DFT results

Mo3TiN4 (Pm-3m); DFT (r2SCAN); B0: 336 GPa
bcc V; DFT (PBEsol); B0: 198 GPa; vs experimental value: bulk modulus 161.9 GPa (298 K)
antifluorite Mg2Si, -0.75% uniaxial strain along [110]; DFT (PBEsol); B0: 57 GPa; vs experimental value: unstrained Mg2Si (Fm-3m): bulk modulus 55 GPa (Voigt average from measured stiffnesses)
intermetallic TaCuNiAl (P4mm); SevenNet-0 (machine-learned potential) (remark: doubtful: it relaxed to a cell whose proportions differ from the given one's by over 8%); B0: 138 GPa